Cu14 Ni1 Si1 (space group Amm2, #38) by r2SCAN => resistivity times mean free path along worst axis 11.0 ×10⁻¹⁶ Ω m²
Cr1 Ir1 Pt1 V1 (space group Pmmm, #47) by r2SCAN => resistivity times mean free path along worst axis 11.3 ×10⁻¹⁶ Ω m², spin polarisation of current -19 %
Pd9 Te2 Ti1 (space group P4/mmm, #123) by r2SCAN => resistivity times mean free path along worst axis 25.3 ×10⁻¹⁶ Ω m²
C3 Cr4 Ga3 Ti2 (space group C2/c, #15) by r2SCAN => resistivity times mean free path along worst axis 83.1 ×10⁻¹⁶ Ω m²
Ga1 Sb1 Zr4 (space group P4/mcc, #124) by r2SCAN => resistivity times mean free path along worst axis 31.1 ×10⁻¹⁶ Ω m²
Pt5Al (space group C2/m) by r2SCAN => resistivity times mean free path along worst axis 13.6 ×10⁻¹⁶ Ω m²
As1 La3 Sb2 (space group Immm, #71) by r2SCAN+rVV10 => resistivity times mean free path along worst axis 273 ×10⁻¹⁶ Ω m²
Zr8Rh (space group I4/mmm) by r2SCAN => resistivity times mean free path along worst axis 16.7 ×10⁻¹⁶ Ω m²